Calculated properties

Calculations on scheelite-type calcium molybdenum oxide [I4₁/a] with PBEsol yield a highest zone-centre vibration of the computed cell of 878.8 cm⁻¹.
With r2SCAN, we obtain for ZnScGaSe2STe [P1] a highest zone-centre vibration of the computed cell of 339.9 cm⁻¹ and an energy of mixing from ZnScGaSe3Te and ZnScGaS3Te in the P1 structure of 3.624 meV/atom.